Relaxed structures from a DFT study of these cases:
- a 2-atom Re cluster on α-cristobalite SiO2(101) with 2.4 OSiMe3 and 2.4 OH per nm²
- a single Re adatom on α-cristobalite SiO2(101) with 2.4 OSiMe3 and 2.4 OH per nm²
- a 3-atom Re cluster on α-cristobalite SiO2(101) with 2.4 OSiMe3 and 2.4 OH per nm²
- a 4-atom Re cluster on α-cristobalite SiO2(101) with 2.4 OSiMe3 and 2.4 OH per nm²
- a 5-atom Re cluster on α-cristobalite SiO2(101) with 2.4 OSiMe3 and 2.4 OH per nm²
- a 6-atom Re cluster on α-cristobalite SiO2(101) with 2.4 OSiMe3 and 2.4 OH per nm²

They can include metastable forms and reference structures, such as a clean host or a free molecule. Learned potentials proposed many of the starting structures, and made any amorphous part.

A slab (C12H48O64Re6Si36, net moment 2 μB), relaxed in r2SCAN+rVV10 with the first 40 atoms held:
166
Lattice="12.8567 0 0 -2.0524 12.6918 0 0 0 30.6" pbc="T T F"
H 7.08 2.814 2
H 3.353 5.987 2
H -0.375 9.16 2
H 8.755 12.333 2
H 1.73 0.184 2.474
H 10.859 3.357 2.474
H 7.132 6.53 2.474
H 3.405 9.703 2.474
O 5.86 1.102 3.332
O 2.133 4.275 3.332
O 11.262 7.448 3.332
O 7.535 10.621 3.332
Si 6.589 2.542 3.355
Si 2.862 5.715 3.355
Si -0.866 8.888 3.355
Si 8.264 12.061 3.355
Si 2.254 0.294 3.843
O 9.266 0.518 3.774
Si 11.383 3.467 3.843
O 5.539 3.691 3.774
Si 7.656 6.64 3.843
O 1.812 6.864 3.774
Si 3.929 9.813 3.843
O 10.942 10.037 3.774
O 0 2.816 3.898
O 9.129 5.989 3.898
O 5.402 9.162 3.898
O 1.675 12.335 3.898
Si 5.232 0.017 4.345
O 2.383 1.84 4.29
Si 1.505 3.19 4.345
O 11.512 5.013 4.29
Si 10.634 6.363 4.345
O 7.785 8.186 4.29
Si 6.907 9.536 4.345
O 4.058 11.358 4.29
O 7.806 2.577 4.414
O 4.078 5.75 4.414
O 0.351 8.923 4.414
O 9.48 12.096 4.414
Si 9.104 1.724 4.837
Si 5.375 4.894 4.841
O 10.411 2.672 4.864
O 6.682 5.844 4.865
Si 1.649 8.064 4.85
O 2.954 9.018 4.867
Si 10.774 11.234 4.855
O -0.771 12.181 4.867
O 5.253 0.644 5.841
O 1.64 3.799 5.829
O 10.665 6.989 5.845
O 6.886 10.153 5.841
O 8.892 1.14 6.319
O 5.162 4.302 6.324
O 1.452 7.493 6.35
O 10.551 10.646 6.345
O 0.617 1.815 7.21
O 9.644 5.044 7.235
O 2.223 11.364 7.249
Si 4.907 0.168 7.34
Si 1.226 3.307 7.305
Si 10.291 6.52 7.349
O 5.937 8.199 7.323
Si 6.544 9.696 7.353
O 11.155 0.652 7.593
O 7.396 3.776 7.642
Si 9.642 1.175 7.747
O 3.65 6.989 7.737
O -0.106 10.127 7.666
O 0.079 4.318 7.809
Si 5.884 4.316 7.766
Si 2.126 7.497 7.821
Si -1.626 10.672 7.814
O 3.784 1.108 8.031
O 9.21 7.514 8.023
O 5.452 10.68 8.029
Si 12.614 0.907 8.247
O 7.894 9.784 8.219
Si 1.372 10.402 8.222
O 6.219 0.226 8.265
O 2.482 3.367 8.316
Si 8.862 4.062 8.256
O 11.603 6.504 8.288
Si 5.133 7.221 8.338
O 9.669 2.669 8.372
O 5.922 5.809 8.391
O 2.125 9.003 8.448
O -1.556 12.173 8.406
O 8.831 0.191 8.721
O 5.077 3.322 8.734
Si -0.031 5.583 8.803
O 1.304 6.499 8.78
O 10.421 9.714 8.827
Si 3.71 2.486 8.903
Si 9.039 8.873 8.897
Si 5.397 12.06 8.873
H 1.154 12.184 9.615
O 12.536 1.585 9.711
O 1.271 11.22 9.674
H 12.245 2.499 9.8
O 8.806 4.691 9.754
H 8.257 5.469 9.889
O 5.128 7.79 9.85
H 4.494 8.459 10.134
O -0.231 4.944 10.265
O 3.519 2.097 10.442
O 8.596 8.512 10.388
O 5.192 11.803 10.445
H 7.863 2.179 10.519
H 2.956 5.184 10.622
H 10.262 6.684 10.701
H -1.181 7.767 10.783
H 4.654 4.844 10.976
H 6.194 1.92 11.05
H 10.077 0.4 11.187
C 7.241 1.821 11.343
C 11.103 7.003 11.313
C 3.638 4.778 11.376
H 0.811 3.135 11.542
H 6.245 9.975 11.499
Si 7.696 0.065 11.742
Si -0.727 5.54 11.739
Re 0.926 10.641 11.731
Si 3.247 3.006 11.83
H 10.271 3.973 11.989
H 7.202 6.238 11.998
H 1.379 6.738 12.027
Si 8.169 8.475 11.982
C 7.477 12.662 12.029
H 10.113 9.956 12.141
H 7.428 2.483 12.192
H 3.598 5.434 12.248
H 10.733 7.464 12.225
H 7.833 11.642 12.171
H 1.297 1.615 12.293
C 1.481 2.696 12.28
H 5.731 8.474 12.261
C 6.505 9.243 12.263
H 8.903 6.092 12.476
C 11.138 4.234 12.604
C 8.015 6.712 12.56
C 0.762 6.12 12.718
H 11.705 3.325 12.804
H 9.802 0.542 12.921
C 9.476 9.485 12.928
H 4.637 10.961 13.026
H 5.388 2.772 13.097
H 1.412 5.35 13.124
Re 1.211 8.673 13.111
C 4.347 2.476 13.225
H 6.483 9.732 13.24
Re -0.86 9.942 13.234
C 4.687 12.057 13.2
H 3.683 12.528 13.193
H 1.231 3.078 13.271
H 4.299 1.391 13.372
H 9.037 10.28 13.531
H 10.768 4.613 13.561
H 0.357 6.709 13.579
H 7.7 6.714 13.608
H 10.042 8.82 13.611
Re 2.475 10.702 13.565
Re 0.363 11.937 13.713
H 3.979 2.939 14.146
H 5.16 12.234 14.167
Re 0.731 9.991 15.087

A slab (C12H48O64Re6Si36, net moment 2 μB), relaxed in r2SCAN+rVV10 with the first 40 atoms held:
166
Lattice="12.8567 0 0 -2.0524 12.6918 0 0 0 30.6" pbc="T T F"
H 7.08 2.814 2
H 3.353 5.987 2
H -0.375 9.16 2
H 8.755 12.333 2
H 1.73 0.184 2.474
H 10.859 3.357 2.474
H 7.132 6.53 2.474
H 3.405 9.703 2.474
O 5.86 1.102 3.332
O 2.133 4.275 3.332
O 11.262 7.448 3.332
O 7.535 10.621 3.332
Si 6.589 2.542 3.355
Si 2.862 5.715 3.355
Si -0.866 8.888 3.355
Si 8.264 12.061 3.355
Si 2.254 0.294 3.843
O 9.266 0.518 3.774
Si 11.383 3.467 3.843
O 5.539 3.691 3.774
Si 7.656 6.64 3.843
O 1.812 6.864 3.774
Si 3.929 9.813 3.843
O 10.942 10.037 3.774
O 0 2.816 3.898
O 9.129 5.989 3.898
O 5.402 9.162 3.898
O 1.675 12.335 3.898
Si 5.232 0.017 4.345
O 2.383 1.84 4.29
Si 1.505 3.19 4.345
O 11.512 5.013 4.29
Si 10.634 6.363 4.345
O 7.785 8.186 4.29
Si 6.907 9.536 4.345
O 4.058 11.358 4.29
O 7.806 2.577 4.414
O 4.078 5.75 4.414
O 0.351 8.923 4.414
O 9.48 12.096 4.414
Si 9.105 1.729 4.825
Si 5.374 4.891 4.846
Si 1.646 8.062 4.843
O 10.414 2.673 4.863
O 6.681 5.843 4.865
O 2.95 9.018 4.87
Si 10.781 11.235 4.857
O -0.771 12.188 4.865
O 1.599 3.814 5.832
O 10.686 7.012 5.825
O 5.252 0.591 5.856
O 6.889 10.161 5.857
O 8.878 1.161 6.306
O 5.163 4.278 6.322
O 1.416 7.438 6.312
O 10.624 10.641 6.356
O 9.554 5.055 7.115
O 0.683 1.793 7.224
Si 1.199 3.321 7.313
Si 10.24 6.509 7.291
O 5.778 8.288 7.253
Si 4.915 0.222 7.389
Si 6.481 9.737 7.376
O 11.188 0.722 7.502
O 2.217 11.423 7.46
Si 9.676 1.228 7.7
O 7.349 3.735 7.706
O 3.609 6.842 7.684
O -0.002 4.262 7.847
Si 5.859 4.358 7.778
Si 2.106 7.411 7.77
O 9.151 7.515 7.921
O -0.081 10.17 7.867
Si -1.621 10.672 7.856
O 3.823 1.259 7.959
O 5.463 10.772 8.105
Si 12.616 0.922 8.231
Si 8.841 4.093 8.208
O 6.253 0.33 8.282
O 9.688 2.724 8.327
O 2.431 3.451 8.339
O 5.981 5.89 8.28
O 11.513 6.465 8.275
Si 5.072 7.234 8.263
O 7.798 9.71 8.312
O 2.179 8.923 8.353
Si 1.439 10.344 8.363
O -1.618 12.168 8.463
O 8.912 0.231 8.684
O 1.235 6.461 8.736
O 4.987 3.49 8.814
Si -0.11 5.564 8.798
O 10.368 9.697 8.805
Si 3.665 2.565 8.905
Si 9.01 8.814 8.875
Si 5.442 12.184 8.903
O 12.49 1.606 9.69
O 8.858 4.798 9.673
H 8.448 5.668 9.745
O 5.039 7.84 9.746
H 12.175 2.513 9.766
O 1.52 10.788 9.966
H 7.119 2.567 10.099
H 4.262 8.24 10.213
O -0.351 5.028 10.3
H 1.106 11.61 10.262
O 3.405 2.071 10.408
O 8.73 8.28 10.372
H -0.179 7.901 10.499
O 5.314 12.171 10.511
H 10.918 7.786 10.662
H 9.765 1.938 10.791
H 5.739 2.006 11.028
H 3.123 5.104 10.977
C 6.804 2.217 11.083
C -0.995 7.623 11.174
H 7.073 10.784 11.239
H 4.726 4.544 11.434
H 10.286 0.405 11.492
H 6.005 7.942 11.54
H 8.816 11.049 11.458
Si 7.777 0.718 11.555
C 9.57 1.216 11.586
H 0.653 3.148 11.612
C 3.675 4.544 11.738
Si -0.756 5.862 11.686
H 6.967 3.039 11.786
Re 2.494 9.805 11.77
Si 3.1 2.779 11.898
H 9.794 4.976 11.918
Si 8.269 8.73 11.912
C 7.935 10.542 11.862
H -0.916 8.305 12.019
H 1.029 1.49 12.063
C 1.291 2.535 12.248
H 1.594 6.155 12.239
H 6.874 6.673 12.414
C 6.732 7.754 12.352
H 9.759 1.722 12.537
C 10.718 4.929 12.493
H 11.015 3.877 12.551
H 3.612 5.101 12.677
Re 4.339 8.597 12.822
C 0.709 5.872 12.858
H 7.76 10.933 12.867
H 3.982 0.811 13.114
C 4.048 1.899 13.23
H 9.886 7.358 13.235
C 9.521 8.383 13.233
H 10.376 9.059 13.204
C 7.28 0.135 13.271
H 6.168 0.2 13.338
H 5.098 2.19 13.264
H 1.061 2.747 13.294
H 0.964 4.933 13.341
Re 2.043 7.94 13.251
H 6.425 8.11 13.361
H 10.529 5.27 13.513
Re 3.795 10.821 13.526
H 5.67 11.82 13.461
H 0.438 6.583 13.677
Re 1.499 10.169 13.988
H 7.651 0.775 14.073
H 3.61 2.143 14.202
H 9.01 8.549 14.187
Re 3.318 8.975 15.019

A slab (C12H48O64Re6Si36, net moment 2 μB), relaxed in r2SCAN+rVV10 with the first 40 atoms held:
166
Lattice="12.8567 0 0 -2.0524 12.6918 0 0 0 30.6" pbc="T T F"
H 7.08 2.814 2
H 3.353 5.987 2
H -0.375 9.16 2
H 8.755 12.333 2
H 1.73 0.184 2.474
H 10.859 3.357 2.474
H 7.132 6.53 2.474
H 3.405 9.703 2.474
O 5.86 1.102 3.332
O 2.133 4.275 3.332
O 11.262 7.448 3.332
O 7.535 10.621 3.332
Si 6.589 2.542 3.355
Si 2.862 5.715 3.355
Si -0.866 8.888 3.355
Si 8.264 12.061 3.355
Si 2.254 0.294 3.843
O 9.266 0.518 3.774
Si 11.383 3.467 3.843
O 5.539 3.691 3.774
Si 7.656 6.64 3.843
O 1.812 6.864 3.774
Si 3.929 9.813 3.843
O 10.942 10.037 3.774
O 0 2.816 3.898
O 9.129 5.989 3.898
O 5.402 9.162 3.898
O 1.675 12.335 3.898
Si 5.232 0.017 4.345
O 2.383 1.84 4.29
Si 1.505 3.19 4.345
O 11.512 5.013 4.29
Si 10.634 6.363 4.345
O 7.785 8.186 4.29
Si 6.907 9.536 4.345
O 4.058 11.358 4.29
O 7.806 2.577 4.414
O 4.078 5.75 4.414
O 0.351 8.923 4.414
O 9.48 12.096 4.414
Si 9.105 1.726 4.835
Si 5.375 4.893 4.845
Si 1.649 8.064 4.849
O 10.413 2.671 4.863
O 6.682 5.844 4.864
O 2.953 9.018 4.866
Si 10.774 11.236 4.853
O -0.77 12.181 4.866
O 5.274 0.66 5.831
O 1.64 3.792 5.832
O 10.676 6.984 5.842
O 6.865 10.132 5.853
O 8.882 1.15 6.316
O 5.158 4.308 6.33
O 1.449 7.486 6.345
O 10.541 10.656 6.345
O 0.496 1.864 7.19
O 9.521 5.09 7.212
O 2.145 11.399 7.167
Si 4.845 0.194 7.31
Si 1.149 3.337 7.295
Si 10.221 6.543 7.329
O 5.854 8.244 7.388
Si 6.484 9.732 7.376
O 11.087 0.625 7.666
O 7.327 3.746 7.738
O 0.024 4.398 7.739
O -0.143 10.136 7.705
Si 9.591 1.207 7.762
Si 5.825 4.33 7.8
O 3.598 6.962 7.815
Si 2.087 7.512 7.831
Si -1.656 10.701 7.821
O 3.704 1.165 7.923
O 9.15 7.595 7.92
O 5.405 10.752 8.017
Si 1.357 10.428 8.181
O 6.094 0.236 8.317
Si 12.561 0.928 8.256
O 9.662 2.718 8.35
Si 8.813 4.089 8.27
O 11.485 6.509 8.332
O 7.819 9.829 8.271
O 2.357 3.367 8.366
O 5.895 5.83 8.401
Si 5.084 7.234 8.398
O 2.124 9.039 8.402
O -1.57 12.21 8.395
O 8.714 0.289 8.735
O 4.953 3.376 8.757
Si -0.107 5.615 8.788
O 1.199 6.573 8.793
O 10.364 9.765 8.832
Si 3.616 2.483 8.877
Si 8.993 8.9 8.867
Si 5.314 12.109 8.897
O 1.351 11.243 9.636
H 1.091 12.18 9.624
O 12.524 1.61 9.72
H 12.243 2.527 9.816
O 8.809 4.732 9.764
H 8.273 5.519 9.903
O 5.088 7.77 9.92
O -0.278 4.919 10.231
H 4.409 8.357 10.273
O 8.614 8.426 10.346
O 3.436 1.979 10.389
H 7.52 2.305 10.521
O 5.151 11.862 10.474
H 10.25 6.721 10.846
H -1.15 7.747 10.827
H 3.322 5.028 10.957
H 9.929 0.982 11.068
H 5.937 1.821 11.134
C 7 1.864 11.377
H 4.909 4.414 11.422
C 11.147 7 11.396
H 0.808 3.166 11.496
H 6.461 10.195 11.464
H 7.974 12.005 11.612
Si 7.681 0.168 11.735
C 3.857 4.451 11.718
Si -0.718 5.495 11.73
Re 1.223 10.567 11.673
C 9.546 0.274 11.805
H 10.419 9.832 11.818
Si 3.189 2.716 11.875
H 10.213 4.032 12.019
H 1.493 6.58 12
Si 8.308 8.612 11.96
H 1.073 1.549 12.154
H 7.136 2.545 12.222
C 1.381 2.596 12.224
C 6.696 9.462 12.234
H 7.323 6.412 12.265
H 10.874 7.464 12.342
H 5.876 8.741 12.261
C 11.129 4.201 12.593
H 11.645 3.249 12.707
H 3.799 5.006 12.657
C 0.829 5.99 12.677
C 9.705 9.703 12.66
H 9.872 0.617 12.791
H 4.308 0.745 12.817
H 9.017 6.302 12.768
C 8.14 6.943 12.766
H 1.448 5.171 13.038
Re 1.143 8.514 12.999
H 9.333 10.679 12.975
Re -0.672 10.124 13.129
C 4.083 1.765 13.21
H 1.139 2.946 13.23
H 6.721 9.966 13.203
H 4.873 11.03 13.207
C 4.966 12.132 13.325
H 5.036 2.187 13.534
H 10.156 9.187 13.534
Re 2.751 10.238 13.509
H 10.841 4.547 13.59
H 0.515 6.542 13.598
H 3.996 12.55 13.604
Re 0.893 11.883 13.655
H 7.82 7.089 13.802
H 3.434 1.697 14.095
H 5.65 12.29 14.164
Re 0.86 9.863 14.988

A slab (C12H48O64Re6Si36, net moment 2 μB), relaxed in r2SCAN+rVV10 with the first 40 atoms held:
166
Lattice="12.8567 0 0 -2.0524 12.6918 0 0 0 30.6" pbc="T T F"
H 7.08 2.814 2
H 3.353 5.987 2
H -0.375 9.16 2
H 8.755 12.333 2
H 1.73 0.184 2.474
H 10.859 3.357 2.474
H 7.132 6.53 2.474
H 3.405 9.703 2.474
O 5.86 1.102 3.332
O 2.133 4.275 3.332
O 11.262 7.448 3.332
O 7.535 10.621 3.332
Si 6.589 2.542 3.355
Si 2.862 5.715 3.355
Si -0.866 8.888 3.355
Si 8.264 12.061 3.355
Si 2.254 0.294 3.843
O 9.266 0.518 3.774
Si 11.383 3.467 3.843
O 5.539 3.691 3.774
Si 7.656 6.64 3.843
O 1.812 6.864 3.774
Si 3.929 9.813 3.843
O 10.942 10.037 3.774
O 0 2.816 3.898
O 9.129 5.989 3.898
O 5.402 9.162 3.898
O 1.675 12.335 3.898
Si 5.232 0.017 4.345
O 2.383 1.84 4.29
Si 1.505 3.19 4.345
O 11.512 5.013 4.29
Si 10.634 6.363 4.345
O 7.785 8.186 4.29
Si 6.907 9.536 4.345
O 4.058 11.358 4.29
O 7.806 2.577 4.414
O 4.078 5.75 4.414
O 0.351 8.923 4.414
O 9.48 12.096 4.414
Si 9.104 1.724 4.837
Si 5.375 4.895 4.841
O 10.412 2.672 4.864
O 6.683 5.844 4.865
Si 1.649 8.064 4.851
O 2.954 9.018 4.867
Si 10.774 11.234 4.856
O -0.77 12.181 4.867
O 5.254 0.65 5.838
O 1.647 3.796 5.83
O 10.67 6.987 5.845
O 6.882 10.148 5.843
O 8.888 1.142 6.319
O 5.157 4.305 6.323
O 10.55 10.648 6.346
O 1.45 7.495 6.352
O 0.594 1.824 7.205
O 9.625 5.049 7.227
O 2.208 11.365 7.228
Si 4.894 0.168 7.333
Si 1.215 3.311 7.303
Si 10.279 6.522 7.345
O 5.92 8.202 7.334
Si 6.53 9.698 7.357
O 11.14 0.649 7.606
O 7.383 3.772 7.649
O -0.116 10.132 7.683
Si 9.629 1.179 7.75
O 0.074 4.336 7.788
Si 5.872 4.316 7.768
O 3.634 6.985 7.757
Si 2.113 7.503 7.828
Si -1.636 10.678 7.82
O 3.766 1.106 8.021
O 9.197 7.525 8.002
O 5.439 10.688 8.024
Si 12.601 0.914 8.249
O 7.875 9.789 8.231
Si 1.367 10.411 8.219
O 6.196 0.225 8.271
O 2.459 3.358 8.33
Si 8.85 4.067 8.254
O 11.577 6.502 8.302
O 9.66 2.676 8.372
O 5.912 5.809 8.395
Si 5.12 7.221 8.35
O 2.121 9.014 8.446
O -1.567 12.18 8.409
O 8.809 0.203 8.723
O 5.058 3.323 8.73
Si -0.046 5.586 8.801
O 1.279 6.515 8.788
O 10.405 9.721 8.829
Si 3.696 2.479 8.901
Si 9.026 8.873 8.891
Si 5.381 12.064 8.874
H 1.175 12.219 9.581
O 12.529 1.597 9.711
O 1.287 11.254 9.66
H 12.257 2.518 9.797
O 8.798 4.702 9.75
H 8.254 5.486 9.878
O 5.12 7.789 9.863
H 4.454 8.417 10.167
O -0.241 4.92 10.252
O 3.522 2.073 10.439
O 8.594 8.485 10.379
O 5.18 11.809 10.446
H 7.833 2.178 10.49
H 2.988 5.158 10.644
H 10.243 6.657 10.747
H -1.198 7.737 10.844
H 4.679 4.798 11.01
H 6.174 1.927 11.051
H 10.061 0.449 11.19
C 7.225 1.83 11.329
C 3.659 4.74 11.402
C 11.092 6.957 11.358
H 0.818 3.099 11.53
H 6.254 9.99 11.484
Si 7.684 0.077 11.737
Si -0.732 5.487 11.74
Re 0.949 10.668 11.709
Si 3.25 2.968 11.837
H 10.262 3.921 11.955
H 7.164 6.253 12.002
H 1.409 6.625 12.018
Si 8.166 8.471 11.974
C 7.467 12.681 12.021
H 10.118 9.948 12.11
H 7.833 11.662 12.131
H 7.425 2.505 12.165
H 1.297 1.575 12.275
C 1.48 2.656 12.272
H 3.618 5.392 12.278
H 10.73 7.386 12.29
H 5.73 8.506 12.271
C 6.514 9.265 12.254
H 8.859 6.077 12.489
C 11.129 4.163 12.577
C 7.983 6.716 12.566
C 0.761 6.052 12.718
H 11.691 3.247 12.758
H 9.791 0.538 12.928
C 9.486 9.479 12.903
Re 1.253 8.655 13.015
H 5.377 2.686 13.131
H 4.665 10.975 13.058
H 3.656 12.514 13.15
C 4.328 2.415 13.241
H 1.384 5.277 13.16
H 6.509 9.766 13.225
Re -0.84 9.891 13.175
C 4.674 12.076 13.197
H 1.219 3.032 13.263
H 4.251 1.331 13.386
H 10.761 4.523 13.541
H 9.055 10.28 13.503
H 0.375 6.688 13.551
H 7.661 6.731 13.612
H 10.055 8.82 13.589
Re 2.478 10.681 13.558
Re 0.352 11.881 13.737
H 3.956 2.885 14.156
H 5.117 12.302 14.168
Re 0.729 9.886 15.04

A slab (C12H48O64Re6Si36, net moment 2 μB), relaxed in r2SCAN+rVV10 with the first 40 atoms held:
166
Lattice="12.8567 0 0 -2.0524 12.6918 0 0 0 30.6" pbc="T T F"
H 7.08 2.814 2
H 3.353 5.987 2
H -0.375 9.16 2
H 8.755 12.333 2
H 1.73 0.184 2.474
H 10.859 3.357 2.474
H 7.132 6.53 2.474
H 3.405 9.703 2.474
O 5.86 1.102 3.332
O 2.133 4.275 3.332
O 11.262 7.448 3.332
O 7.535 10.621 3.332
Si 6.589 2.542 3.355
Si 2.862 5.715 3.355
Si -0.866 8.888 3.355
Si 8.264 12.061 3.355
Si 2.254 0.294 3.843
O 9.266 0.518 3.774
Si 11.383 3.467 3.843
O 5.539 3.691 3.774
Si 7.656 6.64 3.843
O 1.812 6.864 3.774
Si 3.929 9.813 3.843
O 10.942 10.037 3.774
O 0 2.816 3.898
O 9.129 5.989 3.898
O 5.402 9.162 3.898
O 1.675 12.335 3.898
Si 5.232 0.017 4.345
O 2.383 1.84 4.29
Si 1.505 3.19 4.345
O 11.512 5.013 4.29
Si 10.634 6.363 4.345
O 7.785 8.186 4.29
Si 6.907 9.536 4.345
O 4.058 11.358 4.29
O 7.806 2.577 4.414
O 4.078 5.75 4.414
O 0.351 8.923 4.414
O 9.48 12.096 4.414
Si 9.104 1.725 4.834
Si 5.374 4.894 4.842
O 10.412 2.672 4.864
O 6.682 5.844 4.865
Si 1.649 8.064 4.853
O 2.953 9.019 4.868
Si 10.775 11.236 4.857
O -0.77 12.182 4.867
O 5.261 0.644 5.836
O 1.651 3.793 5.83
O 10.682 6.987 5.84
O 6.865 10.14 5.849
O 8.878 1.15 6.315
O 5.145 4.309 6.324
O 1.452 7.494 6.354
O 10.549 10.663 6.353
O 0.466 1.896 7.199
O 9.468 5.125 7.197
Si 4.811 0.233 7.325
Si 1.128 3.367 7.29
Si 10.184 6.57 7.321
O 2.093 11.441 7.256
O 5.776 8.291 7.374
Si 6.435 9.767 7.365
O 11.069 0.637 7.688
O 7.3 3.744 7.742
O 0.001 4.451 7.679
Si 9.576 1.23 7.765
Si 5.81 4.357 7.793
O -0.174 10.142 7.787
Si -1.684 10.725 7.847
O 3.683 1.243 7.891
O 3.562 6.955 7.878
Si 2.057 7.526 7.855
O 9.12 7.65 7.87
O 5.361 10.816 7.967
O 6.057 0.294 8.337
Si 12.542 0.958 8.271
O 9.656 2.75 8.326
Si 8.786 4.109 8.258
O 7.747 9.849 8.296
Si 1.326 10.444 8.26
O 2.311 3.408 8.39
O 5.908 5.87 8.363
O 11.423 6.518 8.357
Si 5.065 7.255 8.4
O 2.105 9.052 8.425
O -1.588 12.239 8.405
O 8.685 0.33 8.743
O 4.915 3.447 8.767
Si -0.152 5.626 8.771
O 1.14 6.602 8.808
O 10.298 9.811 8.848
Si 3.591 2.534 8.876
Si 8.941 8.923 8.856
Si 5.281 12.151 8.884
O 12.504 1.651 9.731
O 1.324 11.207 9.747
H 12.283 2.586 9.811
O 8.786 4.752 9.752
H 1.171 12.167 9.77
H 8.203 5.502 9.908
O 5.121 7.787 9.925
O -0.318 4.863 10.184
H 4.421 8.324 10.314
O 8.563 8.398 10.319
O 3.448 2.009 10.384
H 7.798 2.263 10.45
O 5.122 11.868 10.456
H 3.09 5.079 10.82
H 10.134 6.562 10.867
H 11.558 7.625 10.982
H 6.175 1.969 11.08
H 10.059 0.893 11.176
H 4.751 4.633 11.219
C 7.239 1.897 11.313
H 6.334 10.073 11.336
H 7.954 11.837 11.32
C 11.004 6.817 11.467
H 0.814 3.022 11.569
C 3.716 4.584 11.569
Si 7.75 0.147 11.703
C 9.622 0.072 11.749
Si -0.802 5.335 11.706
Re 1.091 10.483 11.775
Si 3.236 2.801 11.853
H 10.188 3.793 11.903
Si 8.193 8.539 11.924
H 10.409 9.511 11.881
H 1.327 6.506 11.964
H 7.457 2.574 12.144
H 7.021 6.435 12.137
C 6.629 9.483 12.202
H 1.243 1.458 12.256
C 1.461 2.531 12.293
H 10.689 7.184 12.442
H 5.802 8.807 12.432
H 11.643 3.01 12.543
C 11.099 3.952 12.488
H 3.662 5.17 12.491
H 8.712 6.125 12.568
C 7.903 6.847 12.641
C 0.718 5.886 12.665
C 9.639 9.521 12.687
H 9.999 0.151 12.772
H 9.343 10.549 12.906
H 1.386 5.11 13.026
Re 1.065 8.38 13.04
H 4.297 0.956 13.052
H 6.749 10.157 13.052
C 4.298 2.05 13.173
H 5.332 2.393 13.174
Re -0.799 9.926 13.206
H 4.78 11.117 13.199
H 1.214 2.882 13.297
C 4.947 12.206 13.29
H 10.8 4.226 13.503
H 3.992 12.684 13.508
H 0.355 6.432 13.573
H 9.973 9.018 13.615
Re 2.6 10.145 13.618
H 7.63 6.952 13.695
Re 0.698 11.699 13.813
H 5.608 12.36 14.147
H 3.863 2.276 14.151
Re 0.726 9.628 15.073
